First-principles data

| crystal | case | theory | remark | forward activation energy [eV] | ΔE_rxn [eV] |
|---|---|---|---|---|---|
| interface model 3 of SiO₂ on Si(001) | Si dangling bond (backed by three Si, a centre of the Pb family) near the interface, 0.9 Å into the Si from interface 1, total charge 0, reaction: Si-H + H2O → Si-OH + H2 | r2SCAN | one path at one site in one model; the reactants have a lower arrangement; not checked against measurements | 1.27 | -0.52 |